At the LDA level, tetragonal MgLaSn in #129 shows an electronic DOS in a window of about ±0.2 eV centered on the Fermi energy of 0.966 states/eV per atom.
According to SG4, rhombohedral Li2YO6I in #148 has a calculated band-gap energy of 3.20 eV.
At the HSEsol level, the tetragonal MgNi2Al(110) surface in #123 (6.1 Å thick) shows a vacuum work function of 4.40 eV.
According to PET-OMat-S (machine-learned potential), orthorhombic La4PtNiPd2 in #25 has a formation enthalpy of -0.78 eV atom⁻¹.